{"formula": "NH2 on unpassivated, bare Ru(0001)", "case": "coverage 0.99 per nm², intact", "xc": "r2SCAN+rVV10", "E_def(surface) [eV]": 0.12, "E_def(adsorbate) [eV]": 0.02, "interaction term of the adsorption energy, with adsorbate and surface in their deformed geometries [eV]": -3.41, "non-local van der Waals contribution to the adsorption energy [eV]": -0.18, "change in zero-point energy upon adsorption [eV]": 0.19, "highest harmonic vibrational frequency of the adsorbate [cm-1]": 3513}
{"formula": "amorphous multicomponent oxide with In, Ga and Zn cations in a mole ratio of 2:1:2", "case": "Zn atom (bonded to 4 O; 2.88 Å from the defect) at an O vacancy holding two H (charge 0; as two H on metals; the missing O was bonded to 1 In, 1 Ga and 2 Zn; nearest metals Zn at 2.0 Å, Zn at 2.0 Å, Ga at 2.5 Å, In at 2.8 Å and Zn at 3.1 Å)", "xc": "r2SCAN meta-GGA", "remark": "not checked against measurements; a learned potential made the glass; includes a lasting rearrangement of the glass; with the core hole its sign may differ", "initial-state contribution to the Zn 1s binding energy shift from the average over Zn atoms in the defect-free film [eV]": -0.24, "ΔE_B(Zn 1s, initial state) with respect to the same site in the defect-free cell [eV]": -0.18}
{"formula": "amorphous In-Ga-Zn oxide (In:Ga:Zn = 3:1:2)", "case": "O atom (neighbours Ga at 1.90 Å (which has 4 O), Zn at 2.03 Å (4 O), Zn at 2.05 Å (4 O), In at 2.32 Å (5 O)), defect-free, quenched sample 3, 1 eV broadening, energy scale calibrated to ZnO's measured peak", "xc": "r2SCAN with half a core hole", "remark": "not checked against measurements; a learned potential made the glass", "maximum cross-section σ_max of the 1st of 2 O K-edge absorption peaks [Mb]": 1.14, "oxygen K-edge photoabsorption cross section at peak 2 of 2 [Mb]": 1.31}
{"formula": "the gas-phase dissociative electron attachment e⁻ + C2F5CN → CF3CFCN⁻ + F", "case": "parent molecule: pentafluoropropionitrile", "xc": "PBE0-D3(BJ)//ωB97X-D3(BJ)", "remark": "not checked against measurements", "thermodynamic threshold (T = 0 K) [eV]": 1.80}
{"formula": "an isolated pair of neutral Xe and Ba atoms", "case": "lowest electronic state found, classical scattering by the repulsive part of the potential, by centre-of-mass energy", "xc": "scalar-relativistic r2SCAN", "remark": "not checked against measurements", "diffusion cross-section Q⁽¹⁾ at E = 100 eV [Å²]": 7.07, "diffusion cross-section Q⁽¹⁾ at E = 300 eV [Å²]": 4.18, "diffusion cross-section Q⁽¹⁾ at E = 1000 eV [Å²]": 2.21, "diffusion cross-section Q⁽¹⁾ at E = 3000 eV [Å²]": 1.16}
{"formula": "gas-phase dissociation NEt3⁺ → CH3CHN(CH2CH3)2 + H⁺", "case": "parent molecule: triethylamine", "xc": "ωB97M-V//ωB97X-D3(BJ)", "remark": "not checked against measurements", "reaction energy for dissociation at 0 K [eV]": 9.89}
{"formula": "copper (Cu)", "sg": "Fm-3m, No. 225", "case": "C-H pair (interstitial C and interstitial H), 108-site supercell", "xc": "r2SCAN meta-GGA", "remark": "not checked against measurements", "E_b of the most stable configuration found (E_b > 0 for attraction) [eV]": 0.007}
{"formula": "amorphous InGaZnO4 generated with a cooling rate of 270 K/ps", "case": "O atom (bonded to 1 In, 1 Ga and 2 Zn; 3.94 Å from the defect) at interstitial H (charge -1; as a hydroxyl; nearest metals Zn at 2.6 Å, In at 2.7 Å, In at 2.7 Å, In at 2.7 Å and In at 2.9 Å)", "xc": "HSE06 on r2SCAN geometries", "remark": "such values missed their lab check; a learned potential made the glass; it may ionize in a larger cell; metals trap two of the electrons, and in HSE06 such forms are almost never as stable as charge +1", "C_Q (e²qQ/h) of ¹⁷O [MHz]": -2.76}
{"formula": "amorphous In2O3 (a-In2O3)", "case": "random atom, defect-free", "xc": "r2SCAN ΔSCF", "remark": "not checked against measurements; a learned potential made the glass", "average In 3d binding energy shift of 8 sites with respect to the In average in the defect-free film [eV]": -0.02, "In 3d core-level shift (CLS) from the mean In 3d BE of the defect-free film, minimum across 8 sites [eV]": -0.31, "In 3d core-level binding energy shift relative to the In average in the defect-free film (maximum over 8 sites) [eV]": 0.24, "In 3d XPS BE shift variability between sites (1 SD, n = 8) [eV]": 0.19, "average O 1s binding energy shift of 32 sites with respect to the O average in the defect-free film [eV]": 0.02, "O 1s core-level shift (CLS) from the mean O 1s BE of the defect-free film, minimum across 32 sites [eV]": -0.53}
{"formula": "conversion of adsorbed Ti(N(CH3)2)2Cl2 and AlCl3 species into adsorbed Ti(N(CH3)2)2Cl and AlCl4 species on γ-TiAl(110) with Al termination", "xc": "harmonic transition-state theory on optB88-vdW//rev-vdW-DF2", "remark": "the same calculation in rev-vdW-DF2 missed its lab check on barriers; further bonds break past the saddle", "log10(k_f/s⁻¹) at 200 °C, per site at unit coverages": 2.1, "log10(k_f/s⁻¹) at 300 °C, per site at unit coverages": 4.0, "log10(k_f/s⁻¹) at 400 °C, per site at unit coverages": 5.2, "log10 k_b (s⁻¹ per site, unit coverages) at 300 °C": 7.0}
{"formula": "amorphous multicomponent oxide with In, Ga and Zn cations in a mole ratio of 1:1:4", "case": "O atom (bonded to 1 Ga and 2 Zn; 3.99 Å from the defect) at an O vacancy (charge 0; the missing O was bonded to 1 In and 3 Zn; nearest metals Zn at 1.5 Å, Zn at 1.7 Å, In at 1.9 Å, Zn at 2.5 Å and Zn at 3.6 Å)", "xc": "LAK on r2SCAN geometries", "remark": "such values missed their lab check; a learned potential made the glass", "C_Q (e²qQ/h) of ¹⁷O [MHz]": 4.95}
{"formula": "excess K atom in non-crystalline In2O3", "case": "charge +1, mean over cells", "xc": "r2SCAN meta-GGA", "remark": "a learned potential made the glass", "Bader atomic charge of K at the migration starting point [e]": 0.79, "total magnetic moment in the initial state of migration [Bohr magnetons]": 0, "nearest-neighbour distance of K in the initial state of migration [angstrom]": 2.45, "distortion energy of the amorphous matrix in the initial state of migration [eV]": 1.60}
{"formula": "the gas-phase dissociative electron attachment e⁻ + GaMe(hfac) → Ga(hfac)⁻ + CH3", "case": "hfac: hexafluoroacetylacetonato", "xc": "B2GP-PLYP-D3(BJ)//ωB97X-D3(BJ)", "remark": "not checked against measurements", "thermodynamic threshold (T = 0 K) [eV]": -0.41}
{"formula": "gas-phase reaction Al(acac)Cl2 → AlCl2 + acac", "case": "acac: acetylacetonate", "xc": "ωB97M(2)//PBE0-D3(BJ)", "remark": "not checked against measurements", "molar enthalpy of reaction at 298 K [kJ/mol]": 586.0}
{"formula": "amorphous multicomponent oxide with In, Ga and Zn cations in a mole ratio of 2:1:1", "case": "Zn atom (bonded to 4 O; 3.91 Å from the defect) at an O vacancy holding two H (charge +2; as one H on metal and a hydroxyl; the missing O was bonded to 2 In and 2 Zn; nearest metals Zn at 1.9 Å, In at 2.2 Å, In at 2.2 Å, Zn at 2.6 Å and Zn at 3.5 Å)", "xc": "r2SCAN meta-GGA", "remark": "not checked against measurements; a learned potential made the glass; without the cell's charged background, about 0.2 eV higher per unit of positive charge; with the core hole its sign may differ", "initial-state contribution to the Zn 1s binding energy shift from the average over Zn atoms in the defect-free film [eV]": 0.22, "ΔE_B(Zn 1s, initial state) with respect to the same site in the defect-free cell [eV]": 0.19}
{"formula": "clean Mo(110)", "case": "C atom (bonded to O and W, and to 3 Mo of the surface; C-O 1.36 Å, C-W 2.46 Å, C-surface Mo 2.03 to 2.30 Å; one of 2 alike) of intact adsorbed W(CO)6, coverage 0.89 per nm²", "xc": "RPBE ΔSCF on r2SCAN+rVV10 geometries", "remark": "its lab check passed, but had no case like this; partly dissociated, with a bond stretched by over 18%", "C 1s core-electron binding energy (CEBE) from E_F on a scale anchored to one measured line [eV]": 284.34}
{"formula": "TiN(111), with a full layer of O in the places of the next N, and H on one O in three", "case": "C atom (in C6H16N, which has no bond to the surface; bonded to 3 H and C; one of 3 alike) of reacted NEt3 (turned into C6H16N (with H from the slab, with no bond to the surface)), coverage 1.08 per nm²", "xc": "PBEsol ΔSCF on r2SCAN+rVV10 geometries", "remark": "not checked against measurements; an idealized termination; other products may be lower; the hole is probably overscreened in this small cell; a charge-transfer final state, so the main line may lie higher", "core-level C 1s binding-energy shift (relative to C bonded to 3 H and C in gaseous NEt3, after adding the adsorbate-free surface's work function) [eV]": -0.46}
{"formula": "bare NiSi(010), in the setting Pnma, whose b is the shortest axis", "case": "surface Si atom (bonded to 4 Ni and Si, and to O of the adsorbate; 0.1 Å above the adsorbate-free surface's top heavy atom) beside reacted N2O (split into N2 (on Ni) and O (on Si)), coverage 0.89 per nm²", "xc": "r2SCAN+rVV10", "remark": "the thin slab distorts; the surface is metastable, as it has a lower form; other products may be lower", "smallest bond length d(Si–Ni) [angstrom]": 2.29, "longest Si–Ni bond length [angstrom]": 2.42, "interatomic distance between bonded Si atoms [angstrom]": 2.48, "substrate–adsorbate bond distance d(Si–O) [angstrom]": 1.70}
{"formula": "the gas-phase dissociative ionization e⁻ + SiHFClI → SiHClI⁺ + F + 2 e⁻", "xc": "CCSD(T)//ωB97X-D3(BJ)", "remark": "not checked against measurements", "thermodynamic threshold (T = 0 K) [eV]": 14.05}
{"formula": "monoclinic hafnium oxide", "case": "interstitial oxygen (O_i), charge +1, spin 1/2, about C1 symmetry, nucleus: Hf with 8 O at 2.08 to 2.28 Å, 2.17 Å from the atom with the most spin", "xc": "DD-PBE0 on HSE06 geometries", "remark": "the isotropic part lacks core polarization", "isotropic component of the ¹⁷⁷Hf hyperfine tensor [MHz]": -16.1, "axial hyperfine constant b of hafnium-177 with A∥ = a + 2b [MHz]": -0.43}
{"formula": "amorphous In-Ga oxide (In:Ga = 1:1)", "case": "Ga atom (bonded to 5 O; 3.16 Å from the defect) at an O vacancy (charge +2; the missing O was bonded to 1 In and 2 Ga; nearest metals Ga at 1.7 Å, Ga at 1.8 Å, In at 2.1 Å, Ga at 3.0 Å and Ga at 3.2 Å)", "xc": "HSE06 on r2SCAN geometries", "remark": "such values missed their lab check; a learned potential made the glass", "⁷¹Ga QCC (C_Q) [MHz]": 14.3}
{"formula": "ordered Hf0.5Zr0.5O2", "sg": "P-1, No. 2", "case": "carbon replacing oxygen (CO), an ordered alloy, on the 2i site with 1 Hf + 2 Zr + 1 O neighbours at a mean 2.20 Å, in the growth that favours it most, with chemical potentials relative to the elements of 0 eV for C and -4.62 eV for O", "xc": "r2SCAN with HSE06 band edges", "remark": "not checked against measurements", "formation energy at the VBM for charge state +3 [eV]": -4.22, "formation energy at the VBM for charge state +2 [eV]": -1.31, "formation energy at the VBM for charge state +1 [eV]": 1.50, "formation energy at the VBM for charge state 0 [eV]": 4.47, "formation energy at the VBM for charge state -1 [eV]": 7.53, "formation energy at the VBM for charge state -2 [eV]": 10.92}
{"formula": "clean (001) surface of germanium with 2×1 periodicity", "case": "reaction C2H4(g) → C2H4* (addition to dangling bonds; one C atom bonds to each site) at the two atoms of one dimer (bare Ge and bare Ge), 2.56 nm² cell", "xc": "transition-state theory on r2SCAN+rVV10", "remark": "this method missed its lab check on barriers", "decadic logarithm of the rate per available site in 1/s, from the gas phase over the barrier, at 1 Torr and 300 °C": 4.9, "decadic logarithm of the rate per available site in 1/s, from the gas phase over the barrier, at 1 Torr and 400 °C": 4.4, "decadic logarithm of the rate per available site in 1/s, from the gas phase over the barrier, at 1 Torr and 500 °C": 4.1, "log10 of the surface reaction rate constant in s⁻¹, starting from the adsorbed state, at 300 °C": 9.6, "log10 of the surface reaction rate constant in s⁻¹, starting from the adsorbed state, at 400 °C": 10.0, "log10 of the surface reaction rate constant in s⁻¹, starting from the adsorbed state, at 500 °C": 10.3}
{"formula": "amorphous gallium-zinc oxide (1:1 Ga:Zn)", "case": "Ga atom (neighbours O at 1.84, 1.85, 1.89 and 1.92 Å; nearest metal Ga at 3.14 Å; 4.67 Å from the defect) at an O vacancy (charge +1; the missing O was bonded to 2 Ga and 1 Zn; nearest metals Ga at 1.9 Å, Zn at 1.9 Å, Ga at 2.5 Å, Zn at 3.0 Å and Ga at 3.4 Å)", "xc": "HSE06 on r2SCAN geometries", "remark": "a learned potential made the glass; this form is never the stable one in HSE06", "s-channel spin population in the atom's projector augmented-wave sphere [electrons]": 0.001, "on-site p spin magnetisation within the PAW radius [electrons]": 0.002, "n_d↑ − n_d↓ in the atom's PAW sphere [electrons]": 0.001}
{"formula": "gaseous CHClBr", "case": "name: bromochloromethyl radical", "xc": "r2SCAN-D4//ωB97X-D3(BJ)", "adiabatic IP [eV]": 8.22}
{"formula": "wurtzite Al0.67Sc0.33N with In on 2.08% of the cation sites", "case": "stress-free, one quasi-random Al31Sc16InN48 cell", "xc": "HSE06 hybrid DFT", "remark": "not checked against measurements", "a [angstrom]": 3.270, "c-axis lattice parameter [angstrom]": 5.014}
{"formula": "unsupported (001) nanosheet comprising 2 cationic layers of m-ZrO2 (P21/c)", "case": "with 2 × (O replaced by 2 F) on each face per 27 Å² cell", "xc": "r2SCAN+rVV10", "remark": "not checked against measurements", "mean QTAIM charge of the cations in cation plane 1 from the surface (top and bottom averaged) [e]": 2.77}
{"formula": "wurtzite-type GaN(0001) layer contacted on both sides by grounded RuAl(110) electrodes", "case": "8 cation planes thick, CsCl-type RuAl strained to fit the film, abrupt single-domain model, planes counted from the interface that the polarization points away from", "xc": "r2SCAN+rVV10", "remark": "not checked against measurements; the electrode is strained by up to 7.6%", "layer-resolved out-of-plane cation–anion polar shift (cation layer 1) [angstrom]": 0.66, "layer-resolved out-of-plane cation–anion polar shift (cation layer 2) [angstrom]": 0.64, "layer-resolved out-of-plane cation–anion polar shift (cation layer 3) [angstrom]": 0.64, "layer-resolved out-of-plane cation–anion polar shift (cation layer 4) [angstrom]": 0.64, "layer-resolved out-of-plane cation–anion polar shift (cation layer 5) [angstrom]": 0.64, "layer-resolved out-of-plane cation–anion polar shift (cation layer 6) [angstrom]": 0.64}
{"formula": "GaF3(01-12) at its fivefold site", "case": "reaction Ga* + 3 F* + 3 SiCl4(g) → Ga vacancy + GaCl3(g) + 3 SiFCl3(g) at a top Ga atom (originally bonded to 5 F), 2.01 nm² cell", "xc": "HSE06-D3(BJ)//r2SCAN+rVV10", "remark": "r2SCAN+rVV10 missed its lab check on which materials etch", "overall reaction energy, normalized per atom removed [eV]": 1.58}
{"formula": "hafnium diboride (HfB2)", "sg": "P6/mmm, No. 191", "case": "Cu_i diffusion", "xc": "r2SCAN meta-GGA", "local magnetic moment on Cu in the most stable configuration [Bohr magnetons]": 0.0, "relaxation volume in the lowest-energy state [Å3]": 21.5, "shortest Cu-B distance in the lowest-energy state [angstrom]": 1.98}
{"formula": "otherwise H-covered Si(001)-2×1", "case": "band of the umbrella of SiH3 bonded to Ge (one mode per cell) at the reacting site after the step SiH3CH3(g) → SiH3* + CH3* (at the two atoms of one dimer (bare Ge and bare Ge)), 2.4 nm² cell", "xc": "DFT (PBEsol)", "remark": "not checked against measurements; the product may have lower forms", "out-of-plane IR intensity per cell [km/mol]": 110}
{"formula": "2H-WSe2", "sg": "P63/mmc", "case": "interstitial Cu", "xc": "HSE06 + a hydrogenic model with r2SCAN's band mass", "remark": "a lower state may be missing; a less sure level; less sure for a partly filled d or f shell; this method missed its lab check", "(+/0) defect level above the top of the valence band [eV]": 1.46, "(+/0) defect level below the bottom of the conduction band [eV]": 0.06}